Mg substituting for Mo at the (112)[1-10] symmetric tilt grain boundary in C11b MoSi2, 1.22 solute atoms per nm²; PBEsol (remark: not checked against measurements); lowest segregation energy relative to the same kind of site in bulk MoSi2 (negative if bound) -1.32 eV